First-principles data

## the gas-phase dissociation MoO2Cl2(AsH3)⁻ (in loosely held pieces) → MoOCl2(AsH3) + O⁻
ωB97M-V//ωB97X-D3(BJ) results
remark: not checked against measurements; far from the other functionals; a ground state's spin is unsure
dissociation energy at 0 K: 6.65 eV